DFT results

At the optB88-vdW//rev-vdW-DF2 level, the elementary step AlI* → Al* + I* on the mixed Al/Co-terminated CoAl(110) surface bearing 5.5 pre-adsorbed P per nm² (surface cell area 0.91 nm²) (remark: the same calculation in rev-vdW-DF2 missed its lab check on clean surfaces' barriers; the program warned about an electronic state) shows an activation energy from the adsorbed reactant of 1.21 eV. At the harmonic transition-state theory on r2SCAN+rVV10//rev-vdW-DF2 level, CHCHCHC(ads) → CHCHCH(ads) + C(ads) on Rh(100) (remark: the same calculation in rev-vdW-DF2 missed its lab check on barriers) shows a base-10 logarithm of the forward reaction rate constant in s⁻¹ at 200 °C of 6.3, a base-10 logarithm of the forward reaction rate constant in s⁻¹ at 300 °C of 7.5, a base-10 logarithm of the forward reaction rate constant in s⁻¹ at 400 °C of 8.3 and a 300 °C reverse rate constant per site at unit coverages, log10(k/s⁻¹) of 0.7. At the ωB97M-V/C-PCM//B3LYP-D4 level, H3PO4-assisted hydrolysis of the Si–O bond in Si(OH)3-OZr(OH)3 (zirconium silicate cluster model) in aqueous solution (with 3 extra explicit water molecules and 1 M etchant, via an associative route) (remark: this method missed its lab check; the change with temperature is unreliable; the metal has fewer neighbors than in many solids, so may react far more easily than its film; the metal may hold too few waters; forms with a further bridge, which can be much lower, were left out) shows a log10 k (Eyring, per bond, k in s⁻¹, 80 °C, 1 M etchant) of 0.0 and a log10 k (Eyring, per bond, k in s⁻¹, 160 °C, 1 M etchant) of 2.3. At the r2SCAN ΔSCF on r2SCAN+rVV10 geometries level, a C atom (bonded to O and Co) of intact adsorbed CoCp(CO)2 on clean AlN(10-10) slab (at a coverage of 1.08/nm²) (remark: its lab check passed, but had no case like this; less sure, as electrons probably drifted into a level that the hole pulls down) shows a BE(C 1s) relative to E_vac of the surface prior to adsorption (single-line experimental calibration) of 291.96 eV. At the PBE0-D3(BJ)/SMD//B3LYP-D4 with no outer waters level, the aqueous conversion of [Ti(SO4)(H2O)5]⁺ (octahedral, doublet, ligand bound by 1 sulfuryl O) to [Ti(SO4)(H2O)4]⁺ (octahedral, doublet, ligand bound by 2 sulfuryl O) (balanced by liquid water; ligand, in any protonation state: sulfate) (remark: not checked against measurements) shows a ΔG°(25 °C) of 12.7 kJ mol⁻¹. At the RPBE//rev-vdW-DF2 level, HCOOH adsorbed on Mo(110) precovered with 1.1 PhMe per nm² (surface cell area 1.75 nm²) (remark: the same calculation in rev-vdW-DF2 missed its lab check on clean surfaces; the clean surface's cell may differ in width) shows a weakening of adsorption relative to the clean surface (positive if weaker) of 0.05 eV. At the ωB97M-V with measured sublimation enthalpies level, the reaction Cu(P(CH3)3)Cp(g) + 23/2 O3(g) → Cu(s) + P(CH3)3(g) + 4 CO2(g) + CO(g) + 23/2 O2(g) + 5/2 H2O(g) (remark: this method missed its lab check) shows an enthalpy change of the reaction at 298 K of -46.55 eV. At the PBE0-D3(BJ)//ωB97X-D3(BJ) level, the gas-phase dissociative ionization e⁻ + LaPhCl2 → LaPhCl⁺ + Cl + 2 e⁻ (remark: not checked against measurements) shows a thermochemical reaction threshold ΔE(0 K) of 10.53 eV. At the RPBE level, Ni diffusing along the Rh(111)/TiN(111) CSL interface (Ti termination) (16:13 supercell match, relative rotation 13.9°, with the strain (-0.4% and -0.4%) applied to TiN) (remark: the same calculation in r2SCAN missed its lab check; an idealized interface; metastable, as the host can rebuild around the defect) shows a migration barrier of the Ni_Rh–V_Rh complex in the [-101] direction of 1.62 eV and a migration barrier of the Ni_Rh–V_Rh complex in the [1-21] direction of 1.62 eV. According to HSE06 on r2SCAN geometries, an O atom (bonded to 1 Ga and 3 Zn; 2.92 Å from the defect) at an O vacancy holding two H (charge 0; as two H on metals; the missing O was bonded to 2 Ga and 2 Zn; nearest metals Zn at 1.9 Å, Ga at 2.0 Å, Ga at 2.1 Å, Zn at 2.4 Å and Zn at 3.4 Å) in a-InGaZnO (In:Ga:Zn = 1:3:2) (remark: such values missed their lab check; a learned potential made the glass) has an oxygen-17 quadrupolar coupling C_Q of 3.53 MHz. At the PBEsol ΔSCF on HSE06 geometries level, a Zn atom (bonded to 4 O at 1.88 to 2.02 Å; 1.5 Å from the defect's centre; 2.3 Å into the amorphous In3GaZn2O8 from the interface) at an In vacancy with added H (charge -2; 2.3 Å into the amorphous In3GaZn2O8 from the interface) in a stack of amorphous In3GaZn2O8 with an amorphous Al2O3 overlayer (remark: atoms' shifts narrowly missed their lab check; one small model of the interface; includes a wider rearrangement of the stack; atoms move off their sites) shows a Zn 2p chemical shift relative to the same atom in the absence of the defect of -0.49 eV, an initial-state term of ΔEB(Zn 2p) relative to the same atom in the defect-free model of -0.42 eV and a screening part of the defect-induced Zn 2p core-level shift (same atom, with vs. without the defect) of -0.07 eV. According to rev-vdW-DF2, subsurface Cl_i beneath Co/Si-terminated CoSi2(110) (Cl in its lowest-energy position at 2.15–4.3 Å depth, 1.2 atoms nm⁻²) (remark: metastable, as a structure with a displaced host atom lies over 1 eV lower) has a Cl vibrational frequency (lowest of three modes, frozen lattice) of 165 cm-1, a Cl local vibrational mode (LVM) frequency, middle of three, host frozen of 324 cm-1 and a frequency ν of the stiffest of the three localized Cl modes with the host held fixed of 391 cm-1. At the r2SCAN level, O diffusion along the coincidence interface of Ru(0001) with TiN(001) (16:11 supercell match, relative rotation 4.3°, with the strain (3.1% and -0.2%) applied to TiN) (remark: this method missed its lab check; an idealized interface) shows an energy difference between substitutional O and the most stable state of O there of 0.00 eV and an energy difference between interstitial O and the most stable state of O there of 0.24 eV. At the r2SCAN level, the V_P-C_P complex in cubic InP in F-43m (charge +2, Cs symmetry, local vibrational mode: the 3rd highest of 3, mainly a stretch of In-C) shows a change in harmonic wavenumber when the defect's carbon-12 atom is replaced by carbon-13 of -17.5 cm-1. At the rev-vdW-DF2 level, the band of the C-H stretch of CH bonded to two C, Pt and Ru (4 modes per cell) at the reacting site after the step Pt(MeCp)Me3 → C9H15Pt* + H* (Pt(MeCp)Me3 dissociates at a C-H bond of the ring's methyl) on bare Ru(0001) (1.0 nm² cell) (remark: such values missed their lab check in r2SCAN+rVV10; the product may have lower forms) shows an intensity-weighted ⟨ν̃_harm⟩ of 3091 cm-1. According to r2SCAN, N trapped at a vacancy of V in VSi2 in P6222 (remark: not checked against measurements) has a log₁₀ cv for 50% N trapping at 100 °C (cv in vacancies per host atom) of -11.1, a log₁₀ cv for 50% N trapping at 400 °C (cv in vacancies per host atom) of -6.6 and a log₁₀ cv for 50% N trapping at 800 °C (cv in vacancies per host atom) of -4.6. At the LAK on r2SCAN geometries level, an O atom (bonded to 2 In and 1 Zn at 2.02 to 2.23 Å) in amorphous In-Ga-Zn oxide (In:Ga:Zn = 2:1:3) (defect-free, quenched sample 4) (remark: such values missed their lab check; a learned potential made the glass) shows an oxygen-17 quadrupolar coupling C_Q of 4.17 MHz. According to r2SCAN+rVV10, one N2 molecule in a-Ta3N5 (lowest-energy interstitial site of one cell, centre 2.54 Å from the nearest pristine host atom, shortest contact with the host N···Ta 2.33 Å) (remark: not checked against measurements; a learned potential made the glass; bonds of the glass change; for the intact gas, which may also react with the glass) has an energy of solution from the gas phase (negative if energetically favourable) of 0.89 eV and an E_sol(with ZPE) − E_sol(without ZPE) of 0.08 eV. According to RPBE//r2SCAN+rVV10, the etch step CHF3(g) → CHF2 (on 1 O) + F (on 1 Ga), with the surface's O-Ga parted (CHF3 breaking its C-F bond) on adsorbate-free amorphous InGaZnO4 (1.16 nm² surface cell) (remark: not checked against measurements; one patch of a glass that a learned potential made) has a binding energy of the reactant on the surface before reaction (negative if bound) of -0.03 eV and a ΔE_rxn (separated reactants → product) of -1.07 eV. According to r2SCAN+rVV10, the reaction La-O + HBr → La-Br + H-O of one molecule with one La-O bond in a-LaAlO3 (at a typical 2.36 Å La–O bond (attacked La with CN = 8 to O, leaving O bound to 4 La, angles 106°, 106° and 112° to the bond), final state) (remark: a learned potential made the glass; other bonds change too; the molecule falls apart with no barrier; the attacked bond doesn't fully break) has a La(attacked)–O(leaving) distance of 2.51 Å, a distance from the molecule-derived Br to the attacked La site of 3.34 Å, a distance of the transferred hydrogen atom from the molecule's bromine atom of 3.05 Å and a distance of the transferred hydrogen atom from the leaving oxygen atom of 1.02 Å. At the one-shot HSE06 on r2SCAN+rVV10 orbitals and geometries level, a substrate-free HfO2 film 8 cation layers thick, cut parallel to the (110) plane of the tetragonal P42/nmc crystal (lattice allowed to relax in the film plane, areas evaluated as cut, nothing adsorbed, axes of the 3.6 × 3.6 × 5.2 Å cell) (remark: this method missed its lab check; the k-mesh can miss a band edge) shows an ionization energy from the bulk VBM at the surface with the higher vacuum level of 9.12 eV and an ionisation energy from the bulk band edge (face with the lower vacuum level) of 9.04 eV. According to DD-r2SCAN, technetium incorporated on the gallium sublattice in zinc-blende gallium(III) phosphide in F-43m (lowest-energy configuration for each charge state) (remark: not checked against measurements) has a triply degenerate eigenvalue of the elastic dipole tensor (q = +1, EF = Ev, > 0 for dilatation of the crystal) of 0.1 eV. At the BEEF-vdW on rev-vdW-DF2 geometries level, an ordered monolayer of the phosphonic acid C6H6F9O3P (R-PO(OH)2 → RPO3H* + ½ H2, R = 1H,1H,2H,2H-perfluorohexyl) on bare TiN(100) (3.2 molecules per nm², 2 per cell) (remark: not checked against measurements) shows a grafting energy per molecule from the vapour onto the ungrafted surface (favourable when negative) of -3.16 eV and a surface work function prior to functionalisation of 3.15 eV. According to rev-vdW-DF2, the decomposition of Al(CH3)2Cl* to Al(CH3)Cl* + CH3* on acac-covered Al/Ni-terminated NiAl(110) at 2.4 acac/nm² (1.64 nm² cell, acac: acetylacetonate) (remark: this method missed its lab check on clean surfaces' barriers; the saddle has no imaginary mode on a rigid slab) has an activation energy from the adsorbed reactant of 0.52 eV and a transition-state level on the energy profile, with the gas-phase reactant as zero of -0.56 eV.